[r2SCAN meta-GGA] Ba2B6O9(OH)4 (space group P21): hole mass (along b) = 16 m_e, hole mass (at 9° from c) = 21 m_e
[r2SCAN meta-GGA] tetragonal TiWZn (space group P4/nmm): plasma frequency = 2.41 eV, rms Fermi velocity = 2.21 ×10⁵ m/s, resistivity times mean free path = 21.6 ×10⁻¹⁶ Ω m², lowest plasma frequency = 1.38 eV, highest plasma frequency = 2.79 eV, resistivity times mean free path along best axis = 17.1 ×10⁻¹⁶ Ω m²